compound	symmetry	case	theory	remark	result
SrCu	R-3m	-	HISS+SOC	-	cell volume per atom 32.6 A^3/atom
TaCu3S3Te	R3m	-	PBEsol	-	θD from the mean sound velocity 263.7 K
rock-salt TiC	Fm-3m	-1% uniaxial strain along [111]	HSE06	without LO-TO splitting	ω_max(Γ) 536 cm-1
ZnCo2V	P4/mmm	+3% shear strain between [110] and [001]	PET-OMat-S (machine-learned potential)	without LO-TO splitting	ω_max(Γ) 273 cm-1
AlTiCeLaO6	R3	-	LDA	doubtful: it includes the strain energy of another functional's geometry	ΔEf -3.61 eV per atom
Pd2GaMg	Fm-3m	-	PBEsol	-	lowest optical phonon frequency at Γ (imaginary shown as negative) 117.5 cm-1; EPC constant λ 0.512; electronic mean free path at room temperature 11.18 nm
Sc3NiCu2	Cmmm	-3% biaxial strain in the (001) plane	vdW-DF3-opt2	-	mean density of states in a window of roughly ±0.2 eV centred on EF 0.693 states/eV per atom
sulfuryl chloride	Fdd2	at 4 GPa	r2SCAN+D3(BJ)	-	lowest optical phonon frequency at Γ (imaginary shown as negative) -60.76 cm-1
Sc3Pd2Ni	P4/mmm	-	r2SCAN+SOC	-	mean density of states in a window of roughly ±0.2 eV centred on EF 0.581 states/eV per atom
CdHgSTe	P3m1	-	PBEsol+D3(BJ)	-	cell volume per atom 28.4 A^3/atom
Pb2ZrSrO7	C2	-	optB88-vdW	-	calculated band gap 0.69 eV
N2S3O2	C2/c	at 2 GPa	HSE06+D3(BJ)	-	lowest optical phonon frequency at Γ (imaginary shown as negative) 44.91 cm-1
FeIr5	Cmmm	-1.2% uniaxial strain along [100]	PBEsol	-	cell volume per atom 13.5 A^3/atom
Sc3PtGa3Si2	P-62m	-	r²SCAN	-	calculated band gap 0.00 eV
NbMoVC3	Imm2	-	r²SCAN	-	cell volume per atom 10.2 A^3/atom
aluminum tantalate	P2/c	-	PBEsol	-	εs 19.9